Simulation summary

compound & system & method & remark & segregation energy from a substitutional site in bulk Rh (negative if bound) (most stable site) [eV] \\
\hline
Rh Σ5 (001) twist GB (fcc) with Sn & one solute atom per 0.72 nm² & DFT (PBEsol) & the same calculation in r2SCAN missed its lab check & -0.61 \\